Calculated properties

Task: estimate the DFT (PBEsol) result for a neutral vacancy on the Si sublattice (site 4 of 4) in ordered Si₀.₅Ge₀.₅ [P1] (supercell size: 32 atoms, chemical potential limit: Si-rich).
Answer: E_form 2.54 eV

Q: What does DFT (r2SCAN) give for a neutral vacancy on the Th sublattice in intermetallic ThCu₂ [P6/mmm] (supercell size: 36 atoms, chemical potential limit: Cu-rich)?
A: The E_form is 3.03 eV.

Q: What does RPBE give for a neutral native Nb interstitial in niobium carbide (Nb₂C) [Pnma] (supercell size: 24 atoms, chemical potential limit: C-rich) (remark: doubtful: it includes the strain energy of another functional's geometry)?
A: The E_form is 7.91 eV.

Q: What does DFT (r2SCAN) give for neutral Ga on the Al site in ordered Ga₀.₅Al₀.₅N [R3m] (28-atom cell, μ_i = μ_i(pure element))?
A: The E_form is 1.91 eV.

Task: estimate the MACE-MPA-0 (machine-learned potential) result for neutral Si on the Pt site in orthorhombic PtSi [Pnma] (supercell size: 32 atoms, chemical potential limit: Si-rich).
Answer: E_form 1.44 eV

Task: estimate the MACE-MPA-0 (machine-learned potential) result for a neutral O interstitial defect in hafnium zirconium nitride (HfZr₅N₆) [P2/m] (24-atom cell, μ_i = μ_i(pure element)).
Answer: E_form -0.38 eV

Task: estimate the DFT (PBEsol) result for a neutral vacancy on the B sublattice (site 1 of 2) in niobium molybdenum boride (NbMoB₄) [Pmmm] (24-atom cell, μ_i = μ_i(pure element)).
Answer: E_form 0.17 eV

Task: estimate the SCAN result for a neutral vacancy on the N sublattice (site 4 of 8) in ordered In₀.₅Ga₀.₅N [P3m1] (48-atom cell, μ_i = μ_i(pure element)) (remark: doubtful: it includes the strain energy of another functional's geometry).
Answer: E_form 1.86 eV

Task: estimate the optB88-vdW result for a neutral vacancy on the Pt sublattice in intermetallic LiMg₂Pt [Fm-3m] (32-atom cell, μ_i = μ_i(pure element)) (remark: doubtful: it includes the strain energy of another functional's geometry).
Answer: E_form 2.95 eV

Task: estimate the DFT (r2SCAN) result for a neutral native Se interstitial in copper rhodium selenide (CuRh₂Se₄) [I4₁/amd] (28-atom cell, μ_i = μ_i(pure element)) (remark: doubtful: it includes the strain energy of another functional's geometry).
Answer: E_form 2.87 eV

Task: estimate the PET-OMAD-S (machine-learned potential) result for neutral Sb on the Al site (site 2 of 2) in ordered Ga₀.₂Al₀.₈Sb [Cm] (50-atom cell, μ_i = μ_i(pure element)).
Answer: E_form 1.08 eV

Task: estimate the DFT-LDA result for a neutral N vacancy (site 2 of 3) in Sc4InN5 [R-3m] (30-atom cell, from the pure elements) (remark: doubtful: it includes the strain energy of another functional's geometry).
Answer: E_form 2.31 eV

Q: What does SevenNet-l3i5 (machine-learned potential) give for a neutral vacancy on the Zn sublattice in ZnMgSiO₄ [I2₁2₁2₁] (28-atom cell, μ_i = μ_i(pure element))?
A: The E_form is 6.30 eV.

Q: What does AM05 give for neutral Au on the Ag site (next to 8 Ag, 2 Au and 2 Sn) in intermetallic AuAg₉InSn [P4mm] (24-atom cell, μ_i = μ_i(pure element)) (remark: doubtful: it includes the strain energy of another functional's geometry)?
A: The E_form is -0.11 eV.

Q: What does TPSS give for a neutral Li interstitial defect in magnesite (MgCO₃) [R-3c] (40-atom cell, μ_i = μ_i(pure element)) (remark: doubtful: it includes the strain energy of another functional's geometry)?
A: The E_form is 1.20 eV.

Q: What does PET-OMat-S (machine-learned potential) give for a neutral vacancy on the Mn sublattice (next to 3 Se and 3 Te) in Mn₃SeTe₂ [P-3m1] (24-atom cell, μ_i = μ_i(pure element))?
A: The E_form is -0.58 eV.